IrV2O6 (P42/mnm, no. 136), wavelength: 633, thickness: 10 by r²SCAN -> solar absorptivity of a planar surface 64 %, visible light transmittance of a film 10 nm thick 50 %, spectral bandwidth of optical hyperbolicity 0.00 eV, reflectivity difference ΔR between polarisations at λ = 633 nm 14 points